Calculated properties

| Compound | System | Theory | Remark | Fermi contact coupling A_iso of ¹⁷O [MHz] | Smallest-magnitude principal value of the ¹⁷O hyperfine tensor [MHz] | Principal ¹⁷O hyperfine coupling constant of intermediate magnitude [MHz] | Largest-magnitude principal value of the ¹⁷O hyperfine tensor [MHz] |
|---|---|---|---|---|---|---|---|
| Ga2O3 (amorphous) | O atom (neighbours Ga at 1.84 Å (which has 4 O), Ga at 1.86 Å (4 O), Ga at 1.89 Å (4 O); 3.93 Å from the defect) at an O vacancy holding one H (charge 0; as H on metal; the missing O was bonded to 3 Ga; nearest metals Ga at 1.5 Å, Ga at 2.0 Å, Ga at 3.0 Å, Ga at 3.2 Å and Ga at 3.3 Å) | DFT-r2SCAN | not checked against measurements; a learned potential made the glass; this form is never the stable one in HSE06 | -81.0 | -67.0 | -67.0 | -110 |